Simulation summary

| formula | symmetry | system | method | result |
|---|---|---|---|---|
| monoclinic In$_2$Al$_2$P$_3$Sb | Pm | - | MACE-MPA-0 (machine-learned potential) | lowest zone-center optical phonon frequency (negative if imaginary) 43.78 cm⁻¹ |
| MoSi2-type Au$_2$Al | - | at p = 16 GPa | SevenNet-0 (machine-learned potential) | lowest zone-center optical phonon frequency (negative if imaginary) 74.99 cm⁻¹ |
| rhombohedral NaLiNb$_2$O$_6$ (sodium lithium niobium oxide) | R3 | - | DFT-PBE | lowest zone-center optical phonon frequency (negative if imaginary) 123.8 cm⁻¹; average high-frequency dielectric constant 5.113; directionally averaged long-wavelength refractive index 2.261; optical anisotropy Δn (n$_e$ − n$_o$) -0.088 |
| CuAu-ordered GaInSb$_2$ | P$\bar{4}$m2 | - | DFT-PBEsol | lowest zone-center optical phonon frequency (negative if imaginary) 41.46 cm⁻¹ |
| Heusler YAu2In | Fm-3m | - | DFT-PBEsol | lowest zone-center optical phonon frequency (negative if imaginary) 69.61 cm⁻¹ |
| tetragonal KLaHf$_2$O$_6$ (potassium lanthanum hafnium oxide) | P4/mmm | - | MACE-MPA-0+D3(BJ) (machine-learned potential) | lowest zone-center optical phonon frequency (negative if imaginary) -56.86 cm⁻¹ |
| trigonal Mg$_4$TiSiO$_8$ | P3m1 | - | SevenNet-l3i5 (machine-learned potential) | lowest zone-center optical phonon frequency (negative if imaginary) 115.6 cm⁻¹ |
| hexagonal KMgBO$_3$ | P6$_3$/mmc | - | r²SCAN+rVV10 | lowest zone-center optical phonon frequency (negative if imaginary) 139.2 cm⁻¹ |